DFT results

Q: What does HSE06 hybrid DFT give for a H–vacancy defect pair (H(i)–v(In)) in bixbyite indium sesquioxide [Ia-3, cubic] (charge -1, spin 1/2, on the In site with 6 O at a mean 2.19 Å, about C1 symmetry, nucleus: In with 6 O at 2.06 to 2.29 Å, 2.29 Å from the atom with the most spin) (remark: this charge is never the stable one; the isotropic part lacks core polarization)?
A: The principal ¹¹⁵In hyperfine coupling constant of smallest magnitude is -51.1 MHz, the A(¹¹⁵In) principal value (second largest in magnitude) is -52.4 MHz and the largest-magnitude principal value of the ¹¹⁵In hyperfine tensor is -58.0 MHz.